{"formula": "ScCo2NiC", "sg": "P4/mmm", "xc": "DFT-r2SCAN", "cell length a [Å]": 3.760, "unit-cell parameter c [Å]": 3.881}
{"formula": "MgRh4Zr3", "sg": "R-3m", "xc": "DFT-r2SCAN", "cell length a [Å]": 4.595, "unit-cell parameter c [Å]": 22.47}
{"formula": "AgAlO2", "sg": "P63/mmc", "case": "S substituting for O, 1 in 16", "xc": "DFT-r2SCAN", "cell length a [Å]": 2.909, "unit-cell parameter c [Å]": 12.51, "⟨d⟩ from the doped site to its 4 NNs [Å]": 2.253, "relative change in volume per atom [%]": 4.189}
{"formula": "C3N4Ti4V3", "sg": "R3m", "case": "tin substitutional on titanium (site 1 of 4), 25% Sn doping", "xc": "DFT-r2SCAN", "cell length a [Å]": 3.026, "unit-cell parameter c [Å]": 51.73, "⟨d⟩ from the doped site to its 6 NNs [Å]": 2.272, "relative change in volume per atom [%]": 4.659}
{"formula": "Co5MnZn2", "sg": "I4/mmm", "xc": "DFT-PBEsol", "cell length a [Å]": 3.989, "unit-cell parameter c [Å]": 11.18, "density [g/cm^3]": 8.967, "mean nearest-neighbour (NN) spacing [Å]": 2.416, "shortest interatomic distance d_min [Å]": 2.396}
{"formula": "EuI2", "sg": "P21/c", "case": "Cl substituting for I (4-fold site), 1 in 16", "xc": "DFT-PBEsol", "cell length a [Å]": 7.426, "length of lattice vector b [Å]": 8.046, "unit-cell parameter c [Å]": 7.678, "⟨d⟩ from the doped site to its 4 NNs [Å]": 3.135, "relative change in volume per atom [%]": -1.923}
{"formula": "Heusler NiRh2Sn", "case": "silver substitutional on rhodium, 1 out of 16", "xc": "DFT-PBEsol", "cell length a [Å]": 6.121, "⟨d⟩ from the doped site to its 8 NNs [Å]": 2.682, "relative change in volume per atom [%]": 0.661}
{"formula": "LaO4V", "sg": "P2_1/c", "case": "titanium substitutional on vanadium, 1 out of 4", "xc": "DFT-HSE06", "cell length a [Å]": 6.795, "length of lattice vector b [Å]": 7.217, "unit-cell parameter c [Å]": 8.411, "⟨d⟩ from the doped site to its 4 NNs [Å]": 1.820, "relative change in volume per atom [%]": 1.591}
{"formula": "Fr4ZnP2", "sg": "R-3m", "xc": "DFT-r2SCAN", "cell length a [Å]": 6.293, "unit-cell parameter c [Å]": 27.79}
{"formula": "Mg5O6Zn", "sg": "R3", "case": "silver substitutional on magnesium (site 3 of 3), 1 out of 20", "xc": "DFT-r2SCAN", "cell length a [Å]": 5.733, "unit-cell parameter c [Å]": 15.06, "⟨d⟩ from the doped site to its 4 NNs [Å]": 2.205, "relative change in volume per atom [%]": 0.922}
{"formula": "As2MnNiSr", "sg": "I-4m2", "case": "chromium substitutional on manganese, 1 out of 5", "xc": "DFT-r2SCAN", "cell length a [Å]": 4.012, "unit-cell parameter c [Å]": 12.30, "⟨d⟩ from the doped site to its 4 NNs [Å]": 2.412, "relative change in volume per atom [%]": -0.061}
{"formula": "Cd2SeTe3Zn2", "sg": "Pm", "xc": "DFT-r2SCAN", "cell length a [Å]": 6.229, "length of lattice vector b [Å]": 4.398, "unit-cell parameter c [Å]": 8.810}